Calculated properties

formula; theory; remark; single-path hopping rate in the most favorable direction at 25 °C [s⁻¹]; single-path hopping rate in the most favorable direction at 100 °C [s⁻¹]
lone Mg ad-atom on Cu(110); transition-state theory on r2SCAN+rVV10; this method missed its lab check on barriers; 2e+10; 5.3e+10